Simulation summary

a-InGaZnO₄ cooled at a rate of 3 × 10¹² K/s, In atom (neighbours O at 2.10, 2.10, 2.21 and 2.21 Å; H at 1.85 Å; nearest metal Ga at 3.18 Å; 1.85 Å from the defect) at an O vacancy holding one H (charge +1; as H on metal; the missing O was bonded to 3 Ga; nearest metals Ga at 1.6 Å, Ga at 2.1 Å, Ga at 2.7 Å, Ga at 2.8 Å and In at 3.3 Å); r2SCAN ΔSCF (remark: not checked against measurements; a learned potential made the glass; includes a lasting rearrangement of the glass; without the cell's charged background, about 0.2 eV higher per unit of positive charge); core-level In 3d binding-energy shift (relative to its element's mean in the defect-free film) -0.14 eV